Computed values

DD-PBE0 on HSE06 geometries gives Mo on Ti's site in rutile TiO2 (P42/mnm) (charge +1, spin 1/2, about Cs symmetry) (remark: its structure isn't quite that of the measured centre) a total molybdenum spin population of 0.75 electrons, a total oxygen spin population of 0.14 electrons and a total titanium spin population of 0.11 electrons.